{"compound": "bare Ru(0001) surface", "system": "Si atom (bonded to 3 O and C) of intact adsorbed Si(nPr)(OMe)3, coverage 0.63 × 10¹⁴ cm⁻²", "method": "r2SCAN+rVV10", "d_min(Si–O) [Å]": 1.63, "maximum Si–O bond length [Å]": 1.66, "bonded Si–C distance [Å]": 1.84, "height above the topmost non-hydrogen atom of the adsorbate-free surface [Å]": 3.1}